{"formula": "wurtzite gallium(III) nitride", "case": "defect pair of a Cd substitutional on Ga and a F substitutional on N, charge 0, spin 1/2, about C1 symmetry, nucleus: Ga with 4 N at 1.93 to 1.96 Å, 3.12 Å from the atom with the most spin", "xc": "PBEsol on HSE06 geometries", "remark": "this charge is never the stable one", "quadrupole coupling eQVzz/h of ⁶⁹Ga [MHz]": 2.73, "net spin on the atom (in its Voronoi cell) [electrons]": 0.011}